Computed values

1. Ca₂Rh₅B₄ (space group Fmmm): r2SCAN meta-GGA αa (300 K) 10.5 10⁻⁶/K, coefficient of linear thermal expansion (CLTE) parallel to b at room temperature 7.3 10⁻⁶/K, lattice thermal expansion coefficient (1/c)(dc/dT) at room temperature 7.0 10⁻⁶/K
2. Sr₃Mn₂O₆ (space group I4/mmm), at a temperature of 300 K: r2SCAN+U median free path of the heat carriers 22 nm, median velocity of the phonons responsible for heat conduction 3.4 km/s, median lifetime of the phonons responsible for heat conduction 6.7 ps
3. Ag₂AlBS₄ (space group I-4): r2SCAN meta-GGA (remark: signs depend on the cell's orientation) piezoelectric matrix element e14 (stress-charge form) 0.38 C m⁻², piezoelectric matrix element e15 (stress-charge form) -0.08 C m⁻², piezoelectric matrix element e31 (stress-charge form) -0.14 C m⁻², piezoelectric matrix element e36 (stress-charge form) 0.04 C m⁻²
4. ZrPtGa (space group P-62c): PBEsol + spin-orbit coupling Drude plasma frequency 1.6 eV, rms Fermi velocity √⟨v_F²⟩ 0.22 ×10⁶ m/s, sum of the spin-up and spin-down DOS at the Fermi energy 0.33 per eV per atom, λe-ph 0.36, λtr 0.37, phonon energy at 50% of the integrated transport EPC strength λtr 13 meV
5. wolframite-type ScTaO₄: r2SCAN meta-GGA Sc phonon band center 272 1/cm, Ta phonon band center 179 1/cm, O phonon band center 457 1/cm
6. rock salt ScN (space group Fm-3m): r2SCAN meta-GGA largest ωLO among the polar modes 655 1/cm; vs observed: ScN (Fm-3m): zone-centre LO phonon 677 cm⁻¹ (film)
7. AgBSe₂ (space group I-42d): r2SCAN meta-GGA (remark: without LO-TO splitting) ω_max(Γ) 578 1/cm
8. Mn₃Fe₂Si₃ (space group P6₃/mcm): r2SCAN meta-GGA percent expansion of the a axis for 1% volume expansion 0.33, percent change in lattice parameter c per 1% change in volume 0.34
9. ZnMnAl₄Se₈ (space group P-4): r2SCAN+rVV10 E_form -0.98 eV atom⁻¹
10. Bi₂Ge₃O₉ (space group P6₃/m), electrons in the conduction band: r2SCAN + spin-orbit coupling S (600 K, doping 1e+18 cm⁻³) -658 μV/K, S (600 K, doping 1e+19 cm⁻³) -460 μV/K, S (600 K, doping 1e+20 cm⁻³) -269 μV/K, S (600 K, doping 1e+21 cm⁻³) -102 μV/K
11. LiAgMnI₄ (space group I-4): r2SCAN+U+rVV10 (remark: without LO-TO splitting) ω_max(Γ) 305 1/cm
12. rhombohedral LaOF, at a temperature of 300 K: r2SCAN meta-GGA median free path of the heat carriers 24 nm, median velocity of the phonons responsible for heat conduction 2.8 km/s, median lifetime of the phonons responsible for heat conduction 8.2 ps
13. altaite (PbTe): r2SCAN meta-GGA Te rms displacement ⟨u²⟩^(1/2) per Cartesian component at 0 K 4.2 pm, Te rms displacement ⟨u²⟩^(1/2) per Cartesian component at room temperature 10.7 pm, Pb rms displacement ⟨u²⟩^(1/2) per Cartesian component at 0 K 4.2 pm, Pb rms displacement ⟨u²⟩^(1/2) per Cartesian component at room temperature 13.5 pm
14. In3GaP4 (space group P-43m): r2SCAN meta-GGA largest electro-optic tensor element rij 2.46 pm/V, largest EO figure of merit n³r 74.7 pm/V, maximum electro-optic figure of merit n³r/ε (ε along the field) 5.95 pm/V, optical refractive index 3.118
15. BeSnN2 (space group I-42d): r2SCAN meta-GGA per-axis rms displacement of Be atoms from equilibrium at 298 K 0.073 Å, per-axis rms displacement of Sn atoms from equilibrium at 298 K 0.059 Å, per-axis rms displacement of N atoms from equilibrium at 298 K 0.065 Å
16. YCuHfS₄ (space group Imma): r2SCAN + spin-orbit coupling (remark: The undoped crystal's own electrons and holes change the coefficient by 10 μV/K or more up to 10¹⁹ per cm³ at 600 K and up to 10²⁰ at 900 K, and the second set's often at heavier doping and lower temperature too. Those values, of which some even have their sign reversed, hang on the gap, and on giving electrons and holes the same relaxation time. r2SCAN usually makes a gap too narrow. HSE06 gives these bands a gap of 0.99 eV) intrinsic Seebeck coefficient at room temperature with DOS scattering -416 μV/K, intrinsic Seebeck coefficient at 600 K with DOS scattering -242 μV/K, intrinsic Seebeck coefficient at 900 K with DOS scattering -177 μV/K